Calculated properties

zinc metasilicate (ZnSiO3) (space group Pnc2); DFT (PBEsol); a 4.967 angstrom; lattice constant b 7.218 angstrom; unit-cell edge length c 4.843 angstrom
RbKNaSb (space group F-43m), Sn substituting for Sb, 1 in 8; DFT (PBEsol); substitutional energy 1.58 eV
monoclinic wolframite scandium niobate, Ni-for-Sc substitution, 1/4 substitution; HSE06 hybrid DFT; a 4.745 angstrom; lattice constant b 5.657 angstrom; unit-cell edge length c 5.058 angstrom; ⟨d⟩ from the doped site to its 6 NNs 2.023 angstrom; per-atom volume change ΔV/V0 -2.106 %
Pd5HgSe (space group P4/mmm), I-for-Se substitution, 1/4 substitution; r2SCAN meta-GGA; substitutional energy 1.33 eV
Zr4Ti2NbN7 (space group R-3m), C substituting for N (site 3 of 4), 3.57% C; r2SCAN meta-GGA (remark: doubtful: the cells may differ in a second way, such as a distortion that only some of them made, so their differences needn't come from the stated change); average DOS within approximately ±0.4 eV of the Fermi level 0.356 states/eV per atom
BSF (space group Amm2), Cl substituting for S, 1 in 8; r²SCAN+D3(BJ); a 2.975 angstrom; lattice constant b 6.356 angstrom; unit-cell edge length c 5.398 angstrom; ⟨d⟩ from the doped site to its 2 NNs 1.875 angstrom; per-atom volume change ΔV/V0 -1.395 %
zircon-type hafnium silicate, Ba-for-Hf substitution, 1/8 substitution; PBEsol+D3(BJ)-ATM; calculated widest band gap in the vicinity of the Fermi level 4.832 eV; calculated E_LUMO − E_HOMO 0.026 eV; vs experiment: undoped HfSiO4 (amorphous): band gap = 6.0 eV
CsICl6 (space group R-3m), (11-20) surface, 15.0 Å film; DFT (PBEsol); surface energy γ 0.02 J/m^2
CaAuZnGa2 (space group Imm2), neutral Ga monovacancy (5-fold site), vs. pure elements, 25 atoms/cell; WC (remark: doubtful: it includes the strain energy of another functional's geometry); ΔEf 1.40 eV
BaRh2In5, (010)-cut slab, thickness: approx. 8 Å, indexing: ordered cell, substitution: Ga for outermost In; HSE06 hybrid DFT; average DOS within approximately ±0.2 eV of the Fermi level 0.425 states/eV per atom
HfW3C4 (space group C2/m), (010) surface, 4.7 Å film; HSEsol+SOC; average DOS within approximately ±0.2 eV of the Fermi level 0.473 states/eV per atom
Mg2HfPb (space group P4/mmm); rMGGAC; average DOS within approximately ±0.4 eV of the Fermi level 0.429 states/eV per atom
V2Ni13 (space group P-1), neutral Ni monovacancy (site 4 of 7), Ni-rich limit, 30-atom supercell; DFT (PBEsol); ΔEf 1.77 eV
antifluorite Li2S (space group Fm-3m), (110) surface, 8.0 Å film; MACE-MPA-0 (machine-learned potential); surface energy γ 0.49 J/m^2
YInGeS4 (space group P21), Sc-for-Y substitution, 1/4 substitution; HISS; calculated widest band gap in the vicinity of the Fermi level 2.607 eV; calculated E_LUMO − E_HOMO 2.607 eV
Nb3WAl2C2 (space group P3m1), neutral interstitial W, vs. pure elements, 32 atoms/cell; TM (remark: doubtful: it includes the strain energy of another functional's geometry); ΔEf 3.21 eV
(100) Sr2Pt2Al3 surface (space group C2/m), 9.7 Å thin film; SOGGA; calculated E_gap 0.00 eV
ThFe2Ge2 (space group I4/mmm); DFT (PBEsol); cell volume per atom 16.2 Å^3/atom
Mo2S2SeTe (space group P-6m2), neutral Se vacancy, 36-atom cell; optB88-vdW; calculated E_LUMO − E_HOMO 0.000 eV
GaBP2 (space group P-4m2), neutral interstitial Kr, 32-atom supercell; B3LYP; calculated widest band gap in the vicinity of the Fermi level 1.428 eV; calculated E_LUMO − E_HOMO 1.428 eV
(100) HfZrNb2Sn2 surface (space group I4mm), 4.0 Å thin film; HSE06 hybrid DFT (remark: doubtful: it includes the strain energy of another functional's geometry); surface energy γ 2.06 J/m^2
(101) LuAgTe2 surface (space group P-421m), 7.7 Å thin film; HSEsol; calculated E_gap 2.10 eV
PtAuGa2, (110)-cut slab, thickness: approx. 9 Å, indexing: ordered cell, substitution: In for outermost Ga; r2SCAN meta-GGA (remark: doubtful); average DOS within approximately ±0.2 eV of the Fermi level 0.466 states/eV per atom
LaYbO3 (space group Pnma), (100) surface, 9.0 Å film; r2SCAN meta-GGA; avg. NN distance rNN 2.208 angstrom; vertical distance between the film's topmost and bottommost nuclei 7.633 angstrom; shortest nearest-neighbor distance 2.113 angstrom